{"formula": "Al substituting for Si at the coincidence interface of tetragonal MoSi2(110) with N-terminated TiN(111)", "case": "one solute atom per 0.71 nm², matched at 4:9 surface cells, rotated by 0.1°, TiN strained by 0.9% and 0.6%", "xc": "DFT (r2SCAN)", "remark": "not checked against measurements; an idealized interface, with no sites tried inside the TiN", "segregation energy at the most stable site, relative to a substitutional site in bulk MoSi2 (negative = favorable segregation) [eV]": -0.68}